Formula; Symmetry; Case; Theory; Result
TiTaCo6; P4/mmm, No. 123; -; RPBE; atomic volume 12.0 Å3/atom
Ga3AlN3P; Cm; -; DFT (r2SCAN); "lattice parameter along the a axis 12.34 Å; unit-cell edge length b 3.333 Å; c 5.764 Å; crystallographic density Dx 4.895 g/cm3; average distance from each atom to its closest neighbor 2.008 Å; β (conventional cell) 117.7 degrees"
Li3PSe3S; Cm; -; DFT (LDA); ΔHf -0.83 eV/atom
LiCuClBr; P3m1; (11-20) surface, 5.8 Å film; DFT (PBEsol); surface energy γ 0.08 J m⁻²
CuScSe2; I-42d, No. 122; (110) surface plane, 8.0 Å thin film; DFT (r2SCAN); ionisation energy 6.03 eV
Hf3CN2; P-3m1, No. 164; P substitutional on C (P_C), sublattice concentration 1/4; DFT (LDA); substitutional energy 1.72 eV
NiFe; -; (110)-oriented film, about 10 Å thick, with aluminum in place of the outermost iron; DFT (PBEsol); net magnetization 0.99 μB per atom
CoNiGeSi3; R3m, No. 160; -; DFT (PBE); near-Fermi-level density of states (DOS, window half-width ≈ 0.2 eV) 0.201 states/eV per atom